First-principles data

Crystal	System	Theory	Remark	Result
amorphous oxide with a metal composition of In:Ga:Zn = 2:3:1	Ga atom (bonded to 4 O; to 5 O without the defect; 2.30 Å from the defect) at an O vacancy (charge 0; the missing O was bonded to 1 In and 3 Ga; nearest metals In at 1.8 Å, Ga at 2.0 Å, Ga at 2.3 Å, Ga at 2.3 Å and Zn at 3.5 Å)	HSE06 on r2SCAN geometries	such values missed their lab check; a learned potential made the glass	⁷¹Ga quadrupole coupling constant (C_Q) 18.9 MHz
reduced-density amorphous InGaZnO4 (ρ = 4.75 g cm⁻³)	Ga atom (bonded to 4 O at 1.80 to 1.87 Å), defect-free, quenched sample 1	HSE06 on r2SCAN geometries	such values missed their lab check; a learned potential made the glass; the sign means little, as η is near 1	⁷¹Ga quadrupole coupling constant (C_Q) -12.4 MHz
a-Ga-Zn-O (cation ratio Ga:Zn = 5:1)	Ga atom (neighbours O at 1.84, 1.86, 1.99, 2.01 and 2.11 Å; nearest metal Ga at 2.83 Å; 3.4 Å from the defect) at interstitial H (charge +1; as a hydroxyl; nearest metals Ga at 2.4 Å, Ga at 2.6 Å, Ga at 2.6 Å, Ga at 2.8 Å and Ga at 3.4 Å)	LAK on r2SCAN geometries	such values missed their lab check; a learned potential made the glass; includes a lasting rearrangement of the glass	⁷¹Ga quadrupole coupling constant (C_Q) -17.3 MHz; η (EFG) 0.83
amorphous In-Ga-Zn oxide (In:Ga:Zn = 1:2:1)	Ga atom (bonded to 4 O; 3.91 Å from the defect) at interstitial H (charge +1; as a hydroxyl; nearest metals Ga at 2.5 Å, In at 2.7 Å, Zn at 2.7 Å, In at 2.9 Å and Ga at 2.9 Å)	LAK on r2SCAN geometries	such values missed their lab check; a learned potential made the glass; the sign means little, as η is near 1	⁷¹Ga quadrupole coupling constant (C_Q) -13.2 MHz
amorphous oxide with a metal composition of In:Ga:Zn = 2:1:1	Ga atom (bonded to 5 O; 3.66 Å from the defect) at an O vacancy (charge 0; the missing O was bonded to 1 In, 1 Ga and 2 Zn; nearest metals In at 1.5 Å, Ga at 1.8 Å, Zn at 1.8 Å, Zn at 2.8 Å and Ga at 3.7 Å)	HSE06 on r2SCAN geometries	such values missed their lab check; a learned potential made the glass	⁷¹Ga quadrupole coupling constant (C_Q) 6.4 MHz
amorphous oxide with a metal composition of In:Ga:Zn = 1:3:2	Ga atom (bonded to 4 O; 3.21 Å from the defect) at an O vacancy holding two H (charge +2; as one H on metal and a hydroxyl; the missing O was bonded to 2 Ga and 1 Zn; nearest metals Ga at 1.7 Å, Zn at 1.9 Å, Ga at 2.5 Å, Ga at 3.1 Å and In at 3.5 Å)	LAK on r2SCAN geometries	such values missed their lab check; a learned potential made the glass; the sign means little, as η is near 1	⁷¹Ga quadrupole coupling constant (C_Q) 18.1 MHz
amorphous Ga2O3	Ga atom (bonded to 4 O and 2 H; to 5 O without the defect; 1.65 Å from the defect) at an O vacancy holding two H (charge 0; as two H on metals; the missing O was bonded to 3 Ga; nearest metals Ga at 1.7 Å, Ga at 1.9 Å, Ga at 2.1 Å, Ga at 2.9 Å and Ga at 3.2 Å)	HSE06 on r2SCAN geometries	such values missed their lab check; a learned potential made the glass	⁷¹Ga quadrupole coupling constant (C_Q) 17.4 MHz
a-In-Ga-O (cation ratio In:Ga = 1:2)	Ga atom (bonded to 4 O; to 6 O without the defect; 2.32 Å from the defect) at an O vacancy (charge 0; the missing O was bonded to 4 Ga; nearest metals Ga at 1.8 Å, Ga at 2.1 Å, Ga at 2.3 Å, Ga at 2.3 Å and Ga at 3.2 Å)	HSE06 on r2SCAN geometries	such values missed their lab check; a learned potential made the glass	⁷¹Ga quadrupole coupling constant (C_Q) 28.5 MHz
amorphous oxide with a metal composition of In:Ga:Zn = 3:1:2	Ga atom (bonded to 4 O at 1.80 to 1.87 Å), defect-free, quenched sample 1	LAK on r2SCAN geometries	such values missed their lab check; a learned potential made the glass	⁷¹Ga quadrupole coupling constant (C_Q) -16.9 MHz
a-In-Ga-O (cation ratio In:Ga = 1:5)	Ga atom (bonded to 4 O; 3.43 Å from the defect) at an O vacancy (charge 0; the missing O was bonded to 3 Ga; nearest metals Ga at 1.4 Å, Ga at 1.5 Å, Ga at 2.3 Å, Ga at 2.7 Å and Ga at 3.4 Å)	r²SCAN	such values missed their lab check; a learned potential made the glass; includes a lasting rearrangement of the glass	⁷¹Ga quadrupole coupling constant (C_Q) 17.8 MHz; η (EFG) 0.77
a-In-Ga-O (cation ratio In:Ga = 1:1)	Ga atom (bonded to 4 O; 3.78 Å from the defect) at an O vacancy holding one H (charge +1; as H on metal; the missing O was bonded to 3 In; nearest metals In at 2.0 Å, In at 2.2 Å, In at 2.5 Å, Ga at 3.4 Å and In at 3.4 Å)	LAK on r2SCAN geometries	such values missed their lab check; a learned potential made the glass	⁷¹Ga quadrupole coupling constant (C_Q) 33.6 MHz
amorphous In-Ga-Zn oxide (In:Ga:Zn = 4:2:3)	Ga atom (bonded to 4 O; 2.64 Å from the defect) at interstitial H (charge -1; as a hydroxyl; nearest metals Ga at 2.3 Å, Zn at 2.5 Å, Zn at 2.5 Å, Zn at 2.5 Å and Ga at 2.6 Å)	HSE06 on r2SCAN geometries	such values missed their lab check; a learned potential made the glass; it may ionize in a larger cell; metals trap two of the electrons, and in HSE06 such forms are almost never as stable as charge +1; the sign means little, as η is near 1	⁷¹Ga quadrupole coupling constant (C_Q) 20.2 MHz
amorphous oxide with a metal composition of In:Ga:Zn = 2:2:1	Ga atom (bonded to 4 O and 1 H; to 4 O without the defect; 2.11 Å from the defect) at interstitial H (charge -1; as H on metal; nearest metals In at 2.0 Å, Ga at 2.1 Å, In at 2.2 Å, Ga at 2.6 Å and Ga at 3.0 Å)	HSE06 on r2SCAN geometries	such values missed their lab check; a learned potential made the glass; usually not the lowest form at this charge	⁷¹Ga quadrupole coupling constant (C_Q) -16.3 MHz
a-Ga-Zn-O (cation ratio Ga:Zn = 1:2)	Ga atom (bonded to 4 O; 3.16 Å from the defect) at an O vacancy holding two H (charge 0; as two H on metals; the missing O was bonded to 2 Ga and 1 Zn; nearest metals Ga at 1.8 Å, Zn at 2.0 Å, Zn at 2.5 Å, Zn at 2.6 Å and Zn at 3.5 Å)	r²SCAN	such values missed their lab check; a learned potential made the glass; includes a lasting rearrangement of the glass	⁷¹Ga quadrupole coupling constant (C_Q) 15.1 MHz; η (EFG) 0.29
a-Ga-Zn-O (cation ratio Ga:Zn = 2:1)	Ga atom (bonded to 4 O; 3.06 Å from the defect) (the lower in coupling of 2 such) at interstitial H (charge +1; as a hydroxyl; nearest metals Zn at 2.3 Å, Ga at 2.4 Å, Zn at 2.6 Å, Zn at 2.8 Å and Ga at 3.1 Å)	r²SCAN	such values missed their lab check; a learned potential made the glass	⁷¹Ga quadrupole coupling constant (C_Q) 8.2 MHz; η (EFG) 0.89
a-In-Ga-O (cation ratio In:Ga = 2:1)	Ga atom (bonded to 4 O; 3.78 Å from the defect) at an O vacancy holding one H (charge -1; as H on metal; the missing O was bonded to 3 In and 1 Ga; nearest metals In at 1.7 Å, Ga at 2.2 Å, In at 2.2 Å, Ga at 2.5 Å and Ga at 3.5 Å)	LAK on r2SCAN geometries	such values missed their lab check; a learned potential made the glass; metals trap two of the electrons, and in HSE06 such forms are almost never as stable as charge +1	⁷¹Ga quadrupole coupling constant (C_Q) 17.4 MHz